DFT results

With HISS, we obtain for a substitutional vanadium impurity at the Mn site in MnPtNi$_{2}$N in P4/mmm, No. 123 (1 in every 8 substituted) a net spin moment of the cell of 5.776 μB and a largest spin moment on one atom of 3.765 μB.
With LDA, we obtain for the (010) surface of CuCdGaS3 in Cm (5.7 Å film) (remark: doubtful: it includes the strain energy of another functional's geometry) a surface energy of 0.6 J/m2.
Calculations on a substitutional Ir impurity at the vanadium site in TaVO$_{5}$ in Pnma, No. 62 (1 in every 4 substituted) with r2SCAN yield a lattice constant a of 11.85 Å, a lattice constant b of 5.615 Å, a lattice constant c of 6.900 Å, a mean distance from the doped site to its 4 nearest neighbours of 1.820 Å and a change in volume per atom of -0.430 %.
With HISS, we obtain for the (11$\bar{2}$0) CsScMnBr$_{6}$ surface in P312, No. 149 (t$_{film}$ = 6.8 Å) a magnetic moment of 0.6 μB/atom.
Calculations on a substitutional Cd impurity at the In site in Ti$_{4}$InN in P2$_{1}$/m, No. 11 (1 in every 4 substituted) with r2SCAN+rVV10+SOC (remark: doubtful: it includes the strain energy of another functional's geometry) yield a substitution energy of 0.6 eV.
With PBEsol, we obtain for NbWIrO$_{9}$ in P3, No. 143 a density of states within about 0.4 eV of the Fermi level of 0.347 states/eV per atom.
With r2SCAN, we obtain for neutral antisite La on the Ga sublattice (site 1 of 3) in La$_{2}$Cu$_{3}$Ga$_{4}$Al in P$\bar{4}$m2, No. 115 (supercell of 30 atoms) a density of states within about 0.4 eV of the Fermi level of 0.423 states/eV per atom.
Calculations on the (10$\bar{1}$0) Cu$_{2}$FeAlO$_{4}$ surface in P$\bar{3}$m1, No. 164 (t$_{film}$ = 12.2 Å) with r2SCAN+rVV10 yield a largest spin moment on one atom of 4.013 μB.
With r2SCAN, we obtain for Ga$_{3}$Al$_{4}$N$_{3}$As$_{4}$ in Imm2, No. 44 a density of states within about 0.4 eV of the Fermi level of 0.101 states/eV per atom.
With HSE06, we obtain for a substitutional Se impurity at the O site in β-plumbic oxide in P4$_{2}$/mnm, No. 136 (1 in every 16 substituted) a calculated widest gap near the Fermi level of 0.355 eV and a calculated gap between filled and empty levels of 0.355 eV. As measured, undoped PbO2 (β, P42/mnm) has an optical gap of 1.7 eV.
With r2SCAN+D3(BJ)-ATM, we obtain for the (11$\bar{2}$0) MgPt$_{2}$Zn$_{2}$Ga$_{2}$ surface in R$\bar{3}$m, No. 166 (t$_{film}$ = 6.5 Å) a density of states within about 0.2 eV of the Fermi level of 0.382 states/eV per atom.
Calculations on a substitutional Sn impurity at the Sc site in a sheet of ScPS$_{4}$ (scandium thiophosphate) (1 in every 6 substituted) with LDA yield a net spin moment of the cell of 1 μB and a largest spin moment on one atom of 0.237 μB.
Calculations on Rh$_{2}$Au$_{3}$Zn$_{4}$ in P$\bar{3}$m1, No. 164 with r2SCAN+SOC yield a density of states within about 0.2 eV of the Fermi level of 0.250 states/eV per atom.
With r2SCAN, we obtain for the neutral Ba vacancy (next to 2 Ag and 1 Rh) in Ba$_{8}$RhPtAg$_{2}$ in P2/m, No. 10 (supercell of 24 atoms) a mean outward shift of the defect site's first shell of neighbours of -0.585 Å and a largest shift of a host atom of 1.077 Å.
Calculations on a 2D sheet of B$_{2}$S$_{2}$O$_{9}$ in C2, No. 5 (N = 2 layers) with HSE06+D3 (remark: doubtful: the cell may not be fully relaxed) yield a height between the outermost atoms of 15.91 Å and a mean spacing of the layers of 8.760 Å.
Calculations on neutral antisite Ni on the Ru sublattice in Ru$_{2}$Co$_{3}$NiAl$_{6}$ in Pmmm, No. 47 (24-atom host supercell, chemical potentials taken from the elemental phases) with r2SCAN yield a formation energy of 0.2 eV.
Calculations on Zr2PdH2 in I4/mmm with r2SCAN-L yield a density of states within about 0.2 eV of the Fermi level of 0.682 states/eV per atom.
Calculations on the (100) facet of Cs$_{2}$UO$_{4}$ (caesium uranate) in I4/mmm, No. 139 (t$_{film}$ = 10.9 Å) with HSE06 yield a calculated smallest direct gap of 3.057 eV.
With HSE06+D3(BJ), we obtain for a substitutional Cl impurity at the Se site (site 2 of 3) in HfZrSSe$_{3}$ in P2/m, No. 10 (1 in every 12 substituted) a calculated widest gap near the Fermi level of 1.020 eV and a calculated gap between filled and empty levels of 0.000 eV.
With MGGAC, we obtain for a substitutional Cr impurity at the Mn site in HfMnPd$_{6}$ in P6$_{3}$/mmc, No. 194 (doped with 16.7% chromium) a density of states within about 0.4 eV of the Fermi level of 0.607 states/eV per atom, a spin polarisation near the Fermi level of 3.57 %, a net spin moment of the cell of 23.25 μB and a largest spin moment on one atom of 4.184 μB.
With PBEsol, we obtain for a film, in (100) orientation, of SrZn$_{2}$As$_{2}$ (thickness ≈ 8 Å, indices referred to the ordered cell, P substituted for the outermost As) an ionization potential of 3.6 eV.
Calculations on Al substituting for Zn (next to 4 Hf, 4 Y and 3 Zn) in Y2Hf3Zn2 in R3m (1 in 8) with optB88-vdW yield a density of states within about 0.4 eV of the Fermi level of 0.740 states/eV per atom.
Calculations on Pd$_{4}$Pt$_{2}$CoAl$_{2}$ in Cm, No. 8 with r2SCAN (remark: doubtful: the cells may be in different spin or electronic states, so their differences needn't come from the stated change) yield an energy of mixing from Pd6CoAl2 and Pt6CoAl2 in the Fmmm structure of -3.804 meV/atom.
With rVV10, we obtain for Sb substituting for Se (next to 3 Ta) in TaMoS3Se in P3m1 (1 in 6) a substitution energy of 1.8 eV.
With r2SCAN, we obtain for Y4HfC3N2 in Cm a density of 6.689 g/cm³, a mean distance to the nearest neighbour of 2.349 Å, a lattice constant a of 10.98 Å, a lattice constant b of 4.922 Å, a lattice constant c of 7.741 Å and a β of the conventional cell of 134.8 °.
Calculations on the (010) Y$_{3}$Ru$_{2}$Ge$_{4}$ surface in C2/m, No. 12 (t$_{film}$ = 4.3 Å) with HSE06 (remark: doubtful: it includes the strain energy of another functional's geometry) yield a surface energy of 1.6 J/m2.
With LDA, we obtain for Ga$_{3}$AlN$_{3}$P in R3m, No. 160 a bulk modulus of 155 GPa.
Calculations on the (101) Zr$_{4}$PdAg surface in P4/mmm, No. 123 (t$_{film}$ = 12.6 Å) with vdW-DF (remark: doubtful: it includes the strain energy of another functional's geometry) yield a surface energy of 1.8 J/m2.
Calculations on Ni substituting for Mn in Mn2Ga5 in P4/mbm (1 in 12) with r2SCAN yield a substitution energy of 0.4 eV.
Calculations on the (010) surface of Pt2Cu13 in P-1 (10.7 Å film) with HSE06 yield a density of states within about 0.2 eV of the Fermi level of 0.270 states/eV per atom.
With LDA, we obtain for a substitutional Se impurity at the O site (site 3 of 5) in B-type scandium(III) oxide (1 in every 27 substituted) (remark: doubtful: it includes the strain energy of another functional's geometry) a substitution energy of 6.1 eV.
With PBEsol, we obtain for the (100) ZnVO$_{3}$ surface in Pnma, No. 62 (t$_{film}$ = 5.1 Å) a density of states within about 0.2 eV of the Fermi level of 0.496 states/eV per atom, a spin polarisation near the Fermi level of 99.83 % and a largest spin moment on one atom of 0.760 μB.